Relaxed structures from a DFT study of these cases:
- a regular As-As bond with added 2 F near the interface of Al2O3 on As-terminated In0.5Ga0.5As(001)
- a regular As-As bond near the interface of Al2O3 on As-terminated In0.5Ga0.5As(001)

They can include metastable forms and reference structures, such as a clean host or a free molecule. Learned potentials proposed many of the starting structures, and made any amorphous part.

A periodic cell (Al58As56F2Ga24H4In24O81, charge -4), relaxed in r2SCAN:
249
Lattice="11.849 0 0 0 11.7451 0 -0.5169 -0.4714 31.2563" pbc="T T T"
H 5.265 5.411 0.285
As 8.104 7.322 0.254
As 1.179 0.748 0.444
As 8.802 1.771 0.414
As 10.676 4.645 0.37
As 0.663 6.33 0.456
As 3.594 9.269 0.597
As 11.28 10.759 0.587
F 9.187 8.727 0.709
In 6.303 2.464 1.123
In 5.942 8.532 1.485
In 11.686 2.684 1.745
Ga 2.708 5.658 1.821
In 0.105 8.494 1.776
Ga 2.943 11.288 1.824
Ga 9.193 11.651 1.815
Ga 9.043 5.653 1.888
As 4.439 1.252 2.89
As 7.465 4.083 3.022
As 7.617 10.034 3.009
As 4.33 7.068 3.151
As 1.593 4.009 3.251
As 10.276 7.188 3.354
As 1.594 9.937 3.408
As 10.366 1.25 3.494
In 5.942 11.498 4.457
Ga 3.085 2.588 4.573
Ga 8.806 2.732 4.649
In 5.891 5.521 4.571
In 0.011 5.562 4.675
Ga 3.05 8.492 4.725
Ga 8.821 8.598 4.681
In 0.041 11.421 4.88
As 7.467 1.188 6.07
As 4.337 4.074 6.118
As 10.198 4.147 6.131
As 1.608 7.038 6.133
As 7.448 7.056 6.074
As 4.405 10.044 6.083
As 1.709 1.204 6.156
As 10.184 9.976 6.217
In -0.014 2.647 7.548
In 5.906 2.613 7.609
Ga 2.927 5.543 7.561
Ga 8.828 5.616 7.559
In -0.024 8.47 7.62
In 5.901 8.524 7.59
Ga 3.02 11.447 7.597
Ga 8.823 11.497 7.582
As 10.217 1.191 9.027
As 1.54 4.126 9.045
As 7.477 4.143 9.048
As 4.267 7.03 9.012
As 1.597 9.979 9.033
As 7.477 10.024 9.048
As 4.327 1.157 9.105
As 10.192 7.012 9.063
Ga 2.91 2.649 10.485
Ga 8.858 2.67 10.498
In 5.815 5.567 10.523
Ga 2.908 8.465 10.514
Ga 8.829 8.527 10.474
In -0.036 11.44 10.489
In -0.106 5.519 10.566
In 5.916 11.446 10.603
As 1.534 1.214 11.928
As 7.372 7.127 11.914
As 10.229 9.93 11.922
As 7.51 1.244 12.001
As 4.241 4.073 11.999
As 1.502 7.007 11.982
As 4.303 9.904 11.973
As 10.169 4.05 12.065
Ga 8.659 5.608 13.327
Ga 2.922 11.447 13.302
Ga 8.929 11.467 13.362
In 5.89 2.684 13.534
Ga 2.801 5.488 13.468
In -0.066 8.485 13.492
In -0.049 2.545 13.571
In 5.844 8.491 13.606
As 4.257 1.099 14.819
As 9.993 7.021 14.786
As 1.542 10.101 14.785
As 4.092 6.97 14.929
As 7.51 10.143 14.85
As 10.214 1.024 14.977
As 7.357 4.31 14.965
As 1.483 4.063 15.08
Ga 9.253 3.106 16.171
In 11.219 5.258 16.291
Ga 8.861 8.65 16.288
Ga 2.861 8.669 16.28
In 5.862 -0.226 16.43
Ga 2.834 2.372 16.404
In -0.033 11.321 16.548
In 5.646 5.611 16.564
As 0.739 7.617 17.317
As 6.642 7.912 17.537
As 7.546 1.544 17.61
H 8.609 0.471 17.75
As 2.088 0.505 17.829
As 4.508 3.47 17.831
As 4.701 9.551 17.806
As 10.751 9.25 17.862
As 9.87 4.734 18.523
H 1.128 7.419 18.777
Al 2.935 4.058 19.445
O 9.619 -0.217 19.771
O 1.344 4.751 19.789
Al -0.263 3.876 19.92
O -0.071 2.064 19.967
O 6.855 6.013 19.956
Al 6.857 7.943 19.959
Al 1.492 1.139 20.085
Al 7.415 1.863 20.061
Al 8.626 5.879 20.163
O 6.871 9.723 20.206
O 4.467 0.473 20.325
Al 10.34 1.136 20.505
O 8.662 7.665 20.541
Al 8.279 10.774 20.518
O 9.055 2.396 20.58
O 3.758 5.276 20.562
Al 5.574 10.945 20.632
Al 4.472 2.115 20.68
O 2.67 2.597 20.669
O 6.094 2.912 20.706
O 7.079 0.297 20.877
Al 5.411 5.86 20.933
Al 2.055 5.955 21.041
O 5.363 7.632 21.114
O 1.054 -0.018 21.314
O 2.552 7.636 21.424
O 0.306 6.49 21.585
O 11.102 3.874 21.684
O 8.684 5.069 21.778
Al 9.731 8.398 21.778
O 11.441 9.001 21.886
Al 4.064 8.434 22.031
O 9.018 10.031 21.956
O 4.665 10.156 22.036
Al 9.228 3.394 22.065
O 10.43 0.836 22.298
Al 0.985 7.951 22.392
Al 0.54 10.51 22.405
O 4.37 2.78 22.463
Al 6.115 3.433 22.483
O 1.916 4.877 22.507
O 6.139 5.236 22.467
Al 0.102 5.102 22.624
O 7.707 2.66 22.735
Al 2.659 3.296 22.659
Al 7.819 6.005 23.05
O 9.205 7.298 23.095
O 1.828 9.498 23.06
Al 11.353 1.997 23.288
O 1.198 2.526 23.257
Al 9.627 11.038 23.27
Al 4.706 11.092 23.609
O 9.99 3.06 23.713
O 4.024 7.806 23.736
O 5.789 0.857 23.799
O 11.303 10.821 23.86
O 8.381 0.205 24.108
O 3.444 0.629 24.138
Al 7.331 1.643 24.134
O 1.156 7.351 24.068
O 6.988 7.216 24.238
O 11.291 5.294 24.274
O 6.036 3.238 24.368
O 6.039 10.146 24.419
Al 4.548 2.061 24.486
O 8.201 4.964 24.517
O 3.158 3.407 24.587
Al 2.488 8.636 24.563
O 8.936 9.607 24.592
Al 8.673 7.889 24.69
Al 5.306 7.239 24.811
Al 9.867 4.355 24.905
O 3.658 10.067 24.862
O -0.069 1.506 24.951
Al 7.602 10.615 25.041
Al 1.449 2.523 25.136
Al 6.619 4.629 25.306
Al 0.75 6.074 25.283
Al -0.217 -0.145 25.407
O 5.072 5.537 25.351
Al 2.915 -0.184 25.68
Al 3.507 4.709 25.799
O 2.432 6.039 25.872
O 7.676 1.697 25.975
Al 5.206 9.931 26.028
O 1.25 10.888 26.005
O 0.825 3.89 26.07
O 9.367 7.159 26.065
O 2.34 1.44 26.252
O 4.811 2.157 26.339
O 5.256 8.167 26.319
O 2.113 8.567 26.31
O 9.781 3.479 26.421
O 10.24 0.176 26.488
Al 9.346 1.737 26.653
O 6.973 10.34 26.663
O 0.203 6.814 26.789
O 6.789 4.116 26.938
O 4.306 11.234 26.882
Al 6.397 2.402 27.038
Al 10.549 7.641 27.218
O 11.043 9.356 27.236
O 3.066 3.942 27.4
Al 2.037 7.095 27.427
Al 1.027 9.66 27.355
Al 3.333 2.151 27.544
Al 1.075 3.816 27.84
Al 10.472 10.902 27.973
Al 5.162 7.663 28.054
O 3.717 6.665 28.158
Al 9.637 3.815 28.257
O 9.214 2.068 28.39
Al 7.515 10.135 28.35
O 0.29 11.206 28.45
O 6.48 6.589 28.516
O 1.629 2.184 28.59
O 11.307 4.22 28.581
O 8.51 5.105 28.589
O 1.538 5.523 28.589
O 8.183 8.584 28.573
Al 4.623 -0.387 28.659
O 6.7 2.144 28.742
Al 6.693 4.814 28.679
O 1.659 8.544 28.655
O 4.625 9.235 28.73
O 8.897 11.232 28.655
O 10.33 6.934 28.839
O 4.242 1.426 28.884
O 5.019 4.151 28.873
Al 3.437 5.071 28.927
Al 8.363 6.907 29.029
O 6.387 11.299 29.095
O 2.844 11.083 29.178
Al 1.435 0.512 29.311
Al 7.912 0.924 29.348
Al -0.16 5.828 29.317
Al 3.002 9.312 29.556
Al 5.256 2.613 29.837
F 6.895 4.352 30.383
H 10.329 10.075 30.413
As 3.419 4.28 31.243

A periodic cell (Al58As56F2Ga24H4In24O81, charge -3, net moment 1 μB), relaxed in r2SCAN:
249
Lattice="11.849 0 0 0 11.7451 0 -0.5169 -0.4714 31.2563" pbc="T T T"
As 3.956 4.757 -0.003
H 5.286 5.42 0.284
As 8.092 7.334 0.255
As 1.174 0.763 0.439
As 8.801 1.786 0.407
As 10.676 4.676 0.374
As 0.67 6.352 0.455
As 3.59 9.291 0.601
As 11.274 10.777 0.6
F 9.18 8.735 0.699
In 6.295 2.472 1.124
In 5.935 8.556 1.492
In 11.68 2.707 1.739
Ga 2.713 5.683 1.818
In 0.106 8.515 1.779
Ga 2.936 11.313 1.825
Ga 9.185 11.675 1.824
Ga 9.039 5.675 1.895
As 4.428 1.28 2.9
As 7.456 4.103 3.025
As 7.607 10.062 3.018
As 4.322 7.098 3.163
As 1.585 4.04 3.253
As 10.27 7.216 3.359
As 1.588 9.964 3.415
As 10.357 1.283 3.499
In 5.932 11.529 4.467
Ga 3.072 2.623 4.579
In 5.885 5.549 4.573
Ga 8.798 2.764 4.66
In 0.006 5.595 4.682
Ga 3.043 8.527 4.738
Ga 8.814 8.63 4.686
In 0.035 11.454 4.881
As 7.449 1.225 6.089
As 4.322 4.114 6.128
As 10.183 4.191 6.145
As 7.434 7.095 6.082
As 4.39 10.086 6.104
As 1.692 1.244 6.168
As 1.595 7.078 6.153
As 10.17 10.018 6.226
In -0.03 2.69 7.552
In 5.884 2.655 7.621
Ga 2.921 5.585 7.575
Ga 8.811 5.666 7.571
In -0.041 8.518 7.63
In 5.891 8.566 7.599
Ga 3.002 11.495 7.613
Ga 8.806 11.534 7.595
As 10.194 1.242 9.039
As 4.258 7.079 9.038
As 4.297 1.212 9.134
As 1.525 4.17 9.059
As 7.448 4.196 9.066
As 10.165 7.074 9.085
As 1.571 10.037 9.056
As 7.46 10.063 9.077
Ga 2.882 2.706 10.517
Ga 8.828 2.722 10.497
Ga 2.889 8.521 10.518
Ga 8.814 8.583 10.518
In -0.065 11.502 10.508
In -0.119 5.579 10.553
In 5.802 5.623 10.558
In 5.894 11.497 10.61
As 1.475 1.295 11.973
As 7.478 1.311 12.015
As 4.201 4.144 12.045
As 1.466 7.074 11.988
As 7.385 7.147 11.979
As 4.276 9.963 11.989
As 10.191 10.026 11.974
As 10.153 4.109 12.057
Ga 2.877 11.509 13.293
Ga 8.899 -0.157 13.415
Ga 8.7 5.626 13.39
In 5.874 2.75 13.543
Ga 2.745 5.569 13.481
In -0.1 8.554 13.487
In -0.113 2.653 13.607
In 5.832 8.544 13.597
As 4.198 1.178 14.799
As 10.023 7.065 14.85
As 1.495 10.174 14.795
As 4.064 7.029 14.929
As 7.484 10.208 14.862
As 7.354 4.347 15.029
As 10.162 1.182 15.093
As 1.413 4.164 15.142
Ga 2.909 8.789 16.242
Ga 8.841 8.719 16.294
Ga 2.813 2.45 16.419
Ga 8.87 2.933 16.434
In 5.716 11.495 16.377
In 11.532 5.711 16.506
In 5.594 5.658 16.569
In -0.042 11.434 16.575
As 0.804 7.915 17.474
As 6.627 7.938 17.518
As 7.351 1.396 17.727
H 8.446 0.347 17.76
As 2.118 0.543 17.822
As 4.542 3.49 17.8
As 4.691 9.554 17.836
As 10.691 9.402 17.911
As 9.94 4.619 18.34
H 1.137 7.629 18.927
Al 2.968 4.013 19.437
O 9.591 -0.217 19.749
O 1.37 4.72 19.747
Al -0.223 3.826 19.872
O 6.87 5.963 19.878
Al 6.884 7.907 19.929
O -0.058 2.023 19.957
Al 1.511 1.109 20.088
Al 8.64 5.812 20.054
Al 7.409 1.801 20.154
O 6.89 9.686 20.195
O 4.491 0.422 20.338
Al 10.348 1.106 20.499
O 9.067 2.379 20.542
O 3.78 5.238 20.546
O 8.712 7.595 20.458
Al 8.294 10.732 20.524
Al 4.464 2.05 20.737
O 2.69 2.558 20.651
O 6.074 2.864 20.717
Al 5.598 10.898 20.665
Al 5.44 5.812 20.888
O 7.097 0.237 20.96
Al 2.083 5.919 21.022
O 5.403 7.583 21.088
O 1.073 -0.053 21.307
O 2.589 7.598 21.405
O 0.336 6.467 21.548
O 11.094 3.904 21.6
O 8.694 5.036 21.685
Al 9.77 8.335 21.721
O 11.471 8.963 21.855
O 9.054 9.964 21.925
Al 9.256 3.375 22.032
Al 4.103 8.379 22.024
O 4.689 10.103 22.043
O 10.439 0.789 22.279
O 6.168 5.198 22.422
Al 1.019 7.921 22.372
Al 0.558 10.473 22.396
O 4.366 2.744 22.48
Al 6.123 3.402 22.486
O 1.923 4.843 22.481
Al 0.111 5.078 22.589
O 7.728 2.624 22.7
Al 2.662 3.274 22.702
Al 7.841 5.962 22.995
O 9.217 7.253 23.042
O 1.849 9.464 23.047
Al 11.36 1.917 23.3
O 1.187 2.498 23.254
Al 9.63 10.951 23.272
Al 4.719 11.052 23.614
O 10.032 3.039 23.664
O 4.048 7.766 23.726
O 5.8 0.827 23.777
O 11.316 10.779 23.849
O 1.179 7.315 24.043
O 8.397 0.16 24.086
O 3.458 0.592 24.133
Al 7.35 1.6 24.108
O 11.311 5.266 24.243
O 7.007 7.168 24.205
O 6.058 3.207 24.348
O 6.056 10.116 24.42
Al 4.56 2.024 24.482
O 8.227 4.919 24.462
O 3.158 3.377 24.584
Al 8.69 7.842 24.648
Al 2.507 8.601 24.555
O 8.943 9.565 24.557
Al 5.331 7.204 24.803
Al 9.894 4.32 24.879
O 3.674 10.029 24.86
O -0.063 1.453 24.958
Al 7.619 10.581 25.041
Al 1.444 2.486 25.147
Al 6.648 4.6 25.284
O 5.093 5.499 25.332
Al 0.762 6.048 25.263
Al -0.213 -0.202 25.41
Al 2.928 -0.22 25.68
Al 3.526 4.679 25.799
O 7.689 1.661 25.949
O 2.441 6.001 25.856
O 9.392 7.12 26.022
Al 5.225 9.897 26.032
O 1.265 10.85 25.999
O 0.816 3.851 26.067
O 2.353 1.406 26.246
O 4.822 2.136 26.325
O 5.281 8.131 26.31
O 2.122 8.529 26.298
O 9.788 3.442 26.392
O 10.236 0.128 26.478
Al 9.355 1.699 26.642
O 6.993 10.311 26.661
O 0.212 6.783 26.768
O 6.812 4.086 26.916
O 4.325 11.207 26.875
Al 6.412 2.371 27.017
Al 10.555 7.605 27.196
O 11.05 9.323 27.22
Al 1.037 9.623 27.349
O 3.069 3.912 27.392
Al 2.043 7.058 27.418
Al 3.34 2.124 27.542
Al 1.078 3.788 27.837
Al 5.17 7.629 28.048
Al 10.477 10.863 27.973
O 3.726 6.629 28.137
Al 9.643 3.788 28.234
O 9.224 2.041 28.373
Al 7.525 10.104 28.353
O 0.295 11.172 28.442
O 6.489 6.558 28.513
O 1.636 2.155 28.581
O 11.31 4.192 28.574
O 8.519 5.078 28.576
O 1.541 5.493 28.584
O 1.67 8.51 28.645
O 8.198 8.552 28.552
Al 4.632 -0.408 28.656
O 6.711 2.106 28.717
Al 6.704 4.783 28.662
O 4.63 9.2 28.719
O 8.906 11.203 28.66
O 10.335 6.903 28.819
O 4.255 1.403 28.878
O 5.027 4.124 28.852
Al 3.445 5.043 28.923
Al 8.371 6.879 29.026
O 6.394 11.265 29.096
O 2.849 11.058 29.161
Al 1.438 0.485 29.303
Al 7.923 0.899 29.344
Al -0.159 5.801 29.316
Al 3.008 9.289 29.548
Al 5.282 2.593 29.823
F 6.905 4.28 30.355
H 10.318 10.089 30.428

A periodic cell (Al58As56F2Ga24H4In24O81, charge -1, net moment 1 μB), relaxed in r2SCAN:
249
Lattice="11.849 0 0 0 11.7451 0 -0.5169 -0.4714 31.2563" pbc="T T T"
As 4.117 4.776 0.054
H 5.326 5.675 0.24
As 8.061 7.365 0.263
As 1.144 0.795 0.435
As 8.558 1.862 0.38
As 10.702 4.716 0.398
As 0.711 6.394 0.463
As 3.578 9.313 0.601
As 11.204 10.848 0.606
F 9.181 8.741 0.675
In 6.1 2.598 1.283
In 5.923 8.621 1.51
Ga 9.093 0.009 1.8
In 11.761 2.786 1.791
Ga 2.751 5.723 1.841
In 0.082 8.569 1.784
Ga 2.893 11.327 1.812
Ga 9.036 5.719 1.901
As 4.353 1.296 2.947
As 7.59 10.117 3.026
As 7.446 4.183 3.067
As 4.329 7.156 3.186
As 1.611 4.118 3.297
As 10.319 1.356 3.447
As 10.252 7.272 3.36
As 1.566 10.007 3.424
In 5.932 11.58 4.492
Ga 3.052 2.679 4.638
In 5.882 5.624 4.621
Ga 8.795 2.823 4.682
In -0.003 5.674 4.699
Ga 8.811 8.695 4.697
Ga 3.029 8.583 4.753
In 0.003 11.53 4.848
As 7.444 1.287 6.105
As 7.435 7.173 6.107
As 4.374 10.15 6.119
As 1.657 1.295 6.18
As 4.321 4.175 6.156
As 10.179 4.267 6.163
As 1.588 7.142 6.176
As 10.165 10.093 6.225
In 5.886 2.721 7.645
In -0.036 2.764 7.574
Ga 2.917 5.648 7.596
Ga 8.81 5.749 7.601
In -0.048 8.599 7.64
In 5.887 8.641 7.622
Ga 2.982 11.558 7.63
Ga 8.802 11.596 7.609
As 10.188 1.308 9.048
As 4.255 7.147 9.05
As 4.288 1.279 9.147
As 1.528 4.234 9.082
As 7.452 4.265 9.081
As 10.159 7.177 9.12
As 1.559 10.105 9.079
As 7.459 10.134 9.102
Ga 2.882 2.77 10.545
Ga 8.832 2.79 10.506
Ga 2.886 8.585 10.528
In -0.073 11.579 10.523
In -0.117 5.659 10.556
In 5.81 5.698 10.563
Ga 8.807 8.681 10.577
In 5.883 11.565 10.625
As 1.469 1.357 11.997
As 7.472 1.389 12.025
As 1.462 7.148 11.998
As 7.393 7.2 12.009
As 4.272 10.022 11.999
As 10.183 10.157 12.044
As 4.215 4.223 12.059
As 10.16 4.179 12.057
Ga 2.869 -0.185 13.301
Ga 8.732 5.684 13.407
Ga 8.854 -0.035 13.488
Ga 2.75 5.646 13.481
In -0.103 8.628 13.5
In -0.1 2.754 13.612
In 5.87 2.813 13.554
In 5.832 8.607 13.601
As 4.195 1.232 14.79
As 1.489 10.236 14.816
As 4.071 7.093 14.932
As 10.036 7.129 14.868
As 7.487 10.257 14.886
As 1.442 4.231 15.143
As 7.369 4.406 15.056
As 10.179 1.33 15.172
Ga 2.905 8.838 16.258
Ga 8.847 8.768 16.319
In 5.683 -0.223 16.356
Ga 2.825 2.503 16.411
Ga 8.73 2.926 16.484
In 11.566 5.765 16.491
In 5.568 5.705 16.59
In -0.038 11.49 16.619
As 0.811 7.954 17.499
As 6.628 7.972 17.509
H 8.433 0.338 17.772
As 2.148 0.581 17.809
As 7.322 1.371 17.772
As 4.567 3.516 17.778
As 4.699 9.594 17.846
As 10.7 9.444 17.939
As 9.956 4.533 18.238
H 1.148 7.674 18.951
Al 2.971 3.965 19.425
O 9.569 -0.261 19.737
O 1.364 4.669 19.716
Al -0.209 3.749 19.837
O 6.835 5.915 19.824
Al 6.879 7.864 19.915
O -0.052 1.958 19.952
Al 8.59 5.731 19.989
Al 1.528 1.062 20.09
Al 7.409 1.76 20.206
O 6.891 9.634 20.207
O 4.484 0.37 20.338
O 8.732 7.507 20.407
Al 10.352 1.044 20.495
O 9.082 2.333 20.518
O 3.768 5.192 20.537
Al 8.289 10.682 20.533
O 2.698 2.517 20.646
O 6.051 2.817 20.713
Al 5.59 10.844 20.67
Al 4.454 1.986 20.772
Al 5.424 5.768 20.869
O 7.09 0.185 20.969
Al 2.075 5.874 21.006
O 5.404 7.537 21.077
O 1.092 -0.11 21.295
O 2.591 7.548 21.402
O 11.077 3.897 21.542
O 0.33 6.43 21.528
O 8.68 4.982 21.62
Al 9.786 8.264 21.682
O 11.48 8.913 21.849
O 9.065 9.888 21.905
Al 9.27 3.336 22.001
Al 4.102 8.331 22.024
O 4.687 10.053 22.047
O 10.449 0.724 22.266
O 6.172 5.155 22.395
Al 1.025 7.87 22.376
Al 0.571 10.422 22.39
O 4.358 2.695 22.493
Al 6.122 3.361 22.476
O 1.909 4.793 22.459
Al 0.103 5.037 22.567
O 7.731 2.568 22.654
Al 2.65 3.233 22.706
Al 7.847 5.915 22.952
O 9.215 7.195 23.008
O 1.856 9.413 23.05
Al 11.359 1.841 23.305
O 1.178 2.443 23.25
Al 9.639 10.858 23.269
O 10.047 2.994 23.628
Al 4.718 11.001 23.62
O 4.053 7.726 23.727
O 5.802 0.781 23.758
O 11.329 10.732 23.846
O 1.184 7.258 24.046
O 8.4 0.083 24.052
O 3.46 0.547 24.137
Al 7.369 1.53 24.061
O 11.316 5.219 24.226
O 7.015 7.1 24.202
O 6.069 3.167 24.326
O 8.245 4.865 24.407
O 6.056 10.068 24.427
Al 4.56 1.983 24.459
O 8.951 9.496 24.545
O 3.146 3.339 24.577
Al 8.705 7.77 24.631
Al 2.511 8.554 24.557
Al 5.337 7.169 24.802
Al 9.903 4.272 24.853
O 3.677 9.988 24.879
O -0.072 1.411 24.974
Al 7.628 10.518 25.033
Al 1.444 2.445 25.151
Al 6.66 4.582 25.229
O 5.095 5.458 25.319
Al 0.769 5.984 25.269
Al -0.208 -0.253 25.41
Al 2.934 -0.254 25.689
Al 3.532 4.635 25.788
O 7.726 1.621 25.891
O 2.451 5.96 25.867
O 9.411 7.054 26.008
Al 5.229 9.863 26.046
O 1.27 10.814 26.009
O 0.813 3.821 26.063
O 2.359 1.373 26.258
O 4.825 2.11 26.302
O 5.289 8.091 26.313
O 2.117 8.485 26.297
O 9.796 3.406 26.375
O 10.233 0.066 26.472
Al 9.38 1.654 26.617
O 7.009 10.271 26.661
O 0.225 6.72 26.788
Al 6.44 2.338 26.922
O 6.856 4.057 26.857
O 4.341 11.192 26.886
Al 10.563 7.551 27.193
O 11.057 9.271 27.223
Al 1.039 9.579 27.347
O 3.06 3.865 27.382
Al 2.052 7.024 27.418
Al 3.365 2.086 27.552
Al 1.082 3.741 27.834
Al 5.173 7.594 28.048
Al 10.482 10.812 27.971
Al 9.65 3.745 28.21
O 3.728 6.593 28.154
O 9.248 1.992 28.355
Al 7.533 10.056 28.352
O 6.503 6.524 28.51
O 0.297 11.128 28.451
O 6.732 2.033 28.605
O 1.652 2.122 28.595
O 11.312 4.148 28.575
Al 6.716 4.758 28.569
O 8.516 5.023 28.607
O 1.561 5.429 28.617
O 1.687 8.484 28.648
O 8.216 8.51 28.553
Al 4.654 -0.397 28.667
O 4.643 9.163 28.721
O 8.917 11.157 28.677
O 5.037 4.122 28.766
O 10.334 6.851 28.821
O 4.301 1.422 28.923
Al 3.446 4.989 28.888
Al 8.383 6.841 29.034
O 6.412 11.227 29.097
O 2.87 11.056 29.166
Al 1.436 0.454 29.297
Al 7.917 0.85 29.293
Al -0.155 5.753 29.319
Al 3.024 9.278 29.536
Al 5.431 2.642 29.759
F 6.841 3.986 30.242
H 10.314 10.108 30.426
